Relaxed structures from a DFT study of the ligand transfer F* + Al(C2H5)3 → C2H5* + AlF(C2H5)2, which hands C2H5 to a top In atom (originally bonded to 6 F) on InF3(01-12)

They can include metastable forms and reference structures, such as a clean host or a free molecule. Learned potentials proposed many of the starting structures, and made any amorphous part.

A slab (AlC6F72H15In24), relaxed in r2SCAN+rVV10 with the first 24 atoms held:
118
Lattice="11.4597 0 0 5.7299 10.2496 0 0 0 30" pbc="T T F"
F 4.925 1.24 6.003
F 10.655 1.24 6.003
F 7.801 6.435 6
F 13.531 6.436 6
F 10.554 8.828 6.565
F 16.284 8.828 6.565
F 7.689 9.105 6.56
F 13.419 9.105 6.56
F 5.389 3.709 6.727
F 11.118 3.709 6.727
F 2.524 3.971 6.723
F 8.254 3.971 6.723
In 0.406 0.037 7.272
In 6.136 0.037 7.272
F 1.966 1.437 7.312
F 7.696 1.437 7.312
In 3.796 2.465 7.317
In 9.526 2.465 7.317
In 6.662 5.218 7.319
In 12.392 5.218 7.319
F 4.825 6.239 7.313
F 10.555 6.239 7.314
In 9 7.645 7.278
In 14.73 7.645 7.277
F 4.724 0.992 8.479
F 10.46 1.009 8.487
F 7.571 6.711 8.468
F 13.285 6.71 8.465
F 9.622 8.393 9.113
F 15.369 8.376 9.113
F 12.489 9.572 9.117
F 3.693 3.322 9.211
F 9.496 3.365 9.195
F 12.352 4.241 9.157
F 6.621 4.294 9.176
F 6.761 9.636 9.174
F 14.569 5.884 10.538
F 11.546 6.688 10.459
F 5.861 6.769 10.506
F 2.998 0.866 10.609
F 8.742 0.868 10.63
F 8.803 5.884 10.616
F 5.974 1.753 10.67
F 11.718 1.728 10.773
In 12.725 5.08 11.015
In 9.806 7.633 11.045
In 4.103 2.537 11.109
In 9.853 2.564 11.086
In 6.941 5.095 11.084
In 15.531 7.643 11.073
In 12.67 10.226 11.098
In 6.973 10.215 11.22
F 13.64 8.422 11.399
F 8.075 3.455 11.632
F 5.104 4.281 11.569
F 8.007 8.47 11.605
F 10.872 9.32 11.58
F 16.61 9.332 11.603
F 10.956 4.218 11.7
F 2.344 3.458 11.757
F 13.061 5.899 12.896
F 4.339 1.708 12.999
F 9.994 1.833 13.035
F 7.17 5.936 12.982
F 4.371 6.834 12.964
F 10.115 6.901 12.962
F 7.001 0.572 13.094
F 1.618 0.539 13.21
F 14.772 9.191 13.647
F 6.408 3.4 13.693
F 12.205 3.27 14.235
F 3.762 4.151 14.46
F 6.155 8.741 14.48
F 8.994 4.146 14.553
F 9.388 9.157 14.558
In 13.34 4.922 14.686
In 4.954 2.445 14.841
In 7.117 5.015 14.831
In 4.393 7.814 14.811
In 10.335 2.614 14.917
In 13.39 10.076 14.923
F 11.373 5.646 15.035
In 10.271 7.383 14.95
F 12.097 8.423 14.955
In 7.57 10.233 15.233
F 14.258 6.615 15.401
F 8.629 1.558 15.507
F 5.606 6.27 15.519
F 8.422 6.54 15.515
F 11.437 1.063 15.623
F 3.198 1.711 15.581
F 5.986 0.83 15.657
F 6.118 3.697 16.147
F 14.779 9.076 16.165
F 13.068 4.474 16.745
F 10.549 3.63 16.781
H 11.72 7.09 16.987
H 9.999 6.472 17.089
H 6.316 7.868 17.223
H 8.607 8.855 17.309
C 7.735 9.513 17.264
C 10.968 6.582 17.613
H 5.591 9.428 17.643
Al 11.611 4.683 17.73
C 6.48 8.805 17.76
H 2.235 0.148 17.858
H 11.838 1.77 18.587
H 2.004 2.428 18.666
H 10.432 8.386 18.766
H 6.563 8.553 18.822
C 10.759 7.355 18.918
C 12.509 2.381 19.197
C 11.936 3.79 19.431
H 10.013 6.865 19.546
H 11.688 7.392 19.491
H 11.005 3.723 20.007
H 1.222 1.838 20.131
H 12.621 4.374 20.056

A slab (AlC6F72H15In24), relaxed in r2SCAN+rVV10 with the first 24 atoms held:
118
Lattice="11.4597 0 0 5.7299 10.2496 0 0 0 30" pbc="T T F"
F 4.925 1.24 6.003
F 10.655 1.24 6.003
F 7.801 6.435 6
F 13.531 6.436 6
F 10.554 8.828 6.565
F 16.284 8.828 6.565
F 7.689 9.105 6.56
F 13.419 9.105 6.56
F 5.389 3.709 6.727
F 11.118 3.709 6.727
F 2.524 3.971 6.723
F 8.254 3.971 6.723
In 0.406 0.037 7.272
In 6.136 0.037 7.272
F 1.966 1.437 7.312
F 7.696 1.437 7.312
In 3.796 2.465 7.317
In 9.526 2.465 7.317
In 6.662 5.218 7.319
In 12.392 5.218 7.319
F 4.825 6.239 7.313
F 10.555 6.239 7.314
In 9 7.645 7.278
In 14.73 7.645 7.277
F 4.725 0.993 8.478
F 10.453 1 8.484
F 7.565 6.722 8.464
F 13.29 6.71 8.464
F 9.62 8.416 9.102
F 15.375 8.37 9.115
F 12.481 9.573 9.121
F 3.695 3.322 9.211
F 9.49 3.354 9.199
F 6.619 4.306 9.183
F 12.354 4.252 9.164
F 6.762 9.628 9.17
F 11.54 6.679 10.437
F 5.863 6.768 10.522
F 3.003 0.856 10.608
F 8.735 0.857 10.644
F 8.789 5.878 10.598
F 14.557 5.88 10.56
F 5.964 1.742 10.682
F 11.708 1.722 10.76
In 12.711 5.079 11.038
In 9.797 7.626 11.012
In 4.093 2.537 11.111
In 9.846 2.554 11.091
In 6.935 5.091 11.105
In 15.527 7.639 11.075
In 12.661 10.216 11.107
In 6.967 10.212 11.208
F 13.629 8.407 11.385
F 8.067 3.447 11.64
F 5.097 4.279 11.575
F 8.009 8.469 11.602
F 10.873 9.29 11.597
F 16.604 9.33 11.604
F 2.33 3.447 11.75
F 10.94 4.213 11.7
F 13.035 5.886 12.934
F 10.144 6.82 12.895
F 4.341 1.741 13.014
F 9.996 1.829 13.042
F 7.201 5.948 12.999
F 4.382 6.829 12.966
F 6.981 0.556 13.107
F 1.616 0.588 13.176
F 14.71 9.155 13.641
F 6.405 3.449 13.712
F 12.174 3.332 14.253
F 6.14 8.787 14.418
F 9.365 9.149 14.382
F 3.742 4.191 14.506
F 9.006 4.159 14.556
In 13.318 4.962 14.76
In 10.253 7.405 14.842
In 4.403 7.831 14.799
In 4.949 2.492 14.854
In 10.331 2.608 14.929
In 7.144 5.047 14.862
In 13.374 10.078 14.944
F 11.376 5.73 15.138
F 12.048 8.448 15.064
In 7.587 10.244 15.18
F 14.278 6.646 15.427
F 8.62 1.562 15.504
F 8.492 6.553 15.545
F 11.473 1.067 15.602
F 3.192 1.734 15.575
F 5.672 6.35 15.552
F 5.979 0.868 15.654
F 6.118 3.741 16.164
F 14.818 9.114 16.153
F 10.528 3.575 16.803
F 13.033 4.486 16.801
H 10.703 6.916 17.114
H 7.475 8.426 17.158
H 9 9.312 17.248
C 7.915 9.425 17.151
Al 11.591 4.545 17.844
C 10.811 6.357 18.07
H 0.545 0.18 18.165
H 2.067 1.059 18.233
H 8.713 5.745 18.197
C 1.626 0.061 18.257
H 11.498 6.987 18.649
C 9.451 6.304 18.779
H 9.03 7.295 18.969
H 2.731 3.37 19.123
H 7.561 9.886 19.244
H 11.815 2.467 19.274
C 12.033 3.526 19.454
H 9.542 5.803 19.746
C 13.494 3.681 19.905
H 13.735 4.721 20.145
H 11.365 3.819 20.273
H 2.26 3.088 20.796

A slab (C2F71H5In24), relaxed in r2SCAN+rVV10 with the first 24 atoms held:
102
Lattice="11.4597 0 0 5.7299 10.2496 0 0 0 30" pbc="T T F"
F 4.925 1.24 6.003
F 10.655 1.24 6.003
F 7.801 6.435 6
F 13.531 6.436 6
F 10.554 8.828 6.565
F 16.284 8.828 6.565
F 7.689 9.105 6.56
F 13.419 9.105 6.56
F 5.389 3.709 6.727
F 11.118 3.709 6.727
F 2.524 3.971 6.723
F 8.254 3.971 6.723
In 0.406 0.037 7.272
In 6.136 0.037 7.272
F 1.966 1.437 7.312
F 7.696 1.437 7.312
In 3.796 2.465 7.317
In 9.526 2.465 7.317
In 6.662 5.218 7.319
In 12.392 5.218 7.319
F 4.825 6.239 7.313
F 10.555 6.239 7.314
In 9 7.645 7.278
In 14.73 7.645 7.277
F 4.715 0.984 8.476
F 10.475 1.016 8.493
F 7.539 6.749 8.453
F 13.291 6.718 8.458
F 9.618 8.436 9.094
F 15.375 8.357 9.125
F 12.461 9.561 9.126
F 3.717 3.326 9.206
F 9.429 3.328 9.197
F 6.603 4.325 9.192
F 12.375 4.275 9.172
F 6.765 9.636 9.176
F 11.566 6.718 10.431
F 3.005 0.849 10.644
F 8.724 0.83 10.619
F 8.759 5.898 10.554
F 14.519 5.886 10.599
F 5.862 6.776 10.566
F 5.953 1.729 10.674
F 11.691 1.717 10.823
In 9.799 7.617 10.984
In 4.094 2.546 11.107
In 9.811 2.529 11.09
In 6.933 5.094 11.119
In 12.674 5.082 11.084
In 15.511 7.635 11.093
In 12.646 10.207 11.109
In 6.963 10.199 11.215
F 13.621 8.411 11.412
F 10.81 4.289 11.507
F 5.099 4.283 11.599
F 8.023 8.46 11.606
F 10.877 9.259 11.647
F 16.6 9.319 11.612
F 2.328 3.45 11.709
F 8.039 3.438 11.653
F 10.161 6.731 12.849
F 4.356 1.789 13.025
F 7.295 5.901 13.027
F 12.939 5.891 13.006
F 4.34 6.779 12.975
F 7.046 0.61 13.084
F 9.883 1.862 13.069
F 1.547 0.524 13.21
F 11.973 3.489 13.678
F 14.735 9.122 13.66
F 6.404 3.481 13.761
F 9.318 9.195 14.23
F 6.048 8.688 14.528
F 3.495 4.053 14.667
In 10.27 7.508 14.711
In 13.058 4.856 14.821
In 15.754 7.702 14.84
In 4.926 2.516 14.889
In 10.519 2.618 14.904
F 9.111 4.157 14.943
In 7.209 5.04 14.911
F 12.026 8.598 14.93
In 13.458 10.164 14.923
In 7.574 10.118 15.193
F 11.387 6.015 15.466
F 5.612 6.229 15.513
F 14.191 6.457 15.495
F 8.51 6.661 15.476
F 11.52 1 15.57
F 3.276 1.54 15.597
F 8.829 1.545 15.574
F 6.101 0.97 15.66
F 11.966 3.635 16.157
F 6.126 3.746 16.199
F 14.722 9.007 16.17
H 6.513 7.688 17.223
C 7.829 9.418 17.22
H 8.75 8.833 17.299
H 5.699 9.206 17.614
C 6.626 8.641 17.74
H 2.262 0.091 17.78
H 6.729 8.423 18.807
